crystal; space group; system; measured; theory; result
monoclinic Ag1 Li1 P2 S6; No. 5; -1.5% biaxial strain in the (010) plane, other dimensions held; -; DFT-PBE; mean electron effective mass 1.34 electron masses
trigonal Hf1 O2; No. 152; -; Hf1 O2 (phase not stated): band gap = 5.9 eV; HSEsol; theoretical band gap 6.04 eV